Simulation summary

Compound, Symmetry, System, Functional, Remark, Result
orthorhombic TaPt2, Immm, "gap: HSE06, wavelength: 365, period: 100, width: 30, height: 150", an index that was given by hand, with an index that was given by hand, "365 nm extinction ratio as a wire-grid polarizer 56.9 dB; wire grid polarizer transmission (365 nm) 58 %; index of refraction of the film at 365 nm 3.99; k (film, λ = 365 nm) 2.63"
trigonal ordered Hf0.25Ti0.75P, P3m1, -, "Meep, on r²SCAN", -, 365 nm extinction ratio as a wire-grid polarizer 29.6 dB; wire grid polarizer transmission (365 nm) 65 %
rhombohedral InSn2Sb, R3m, -, "Meep, on r²SCAN", -, 365 nm extinction ratio as a wire-grid polarizer 41.4 dB; wire grid polarizer transmission (365 nm) 63 %
tetragonal NbWGeSi3, P4mm, -, "Meep, on r²SCAN", -, 365 nm extinction ratio as a wire-grid polarizer 56.3 dB; wire grid polarizer transmission (365 nm) 59 %
orthorhombic Zn3Ru8Te19, Pmn21, "gap: HSE06, wavelength: 365, period: 100, width: 30, height: 150", "Meep, on r²SCAN+rVV10 with the gap of HSE06", -, 365 nm extinction ratio as a wire-grid polarizer 58.8 dB; wire grid polarizer transmission (365 nm) 57 %
orthorhombic Mo3N2, Fddd, -, "Meep, on r²SCAN", -, 365 nm extinction ratio as a wire-grid polarizer 45.5 dB; wire grid polarizer transmission (365 nm) 61 %
Ag3SnGe3SiP6, Cm, -, "Meep, on r²SCAN with the gap of HSE06", -, 365 nm extinction ratio as a wire-grid polarizer 65.7 dB; wire grid polarizer transmission (365 nm) 57 %
monoclinic MgNbVIr3Sb3, Cm, "gap: G0W0, wavelength: 365, period: 100, width: 30, height: 150", "Meep, on r²SCAN with the gap of G₀W₀@r²SCAN", -, 365 nm extinction ratio as a wire-grid polarizer 45.8 dB; wire grid polarizer transmission (365 nm) 61 %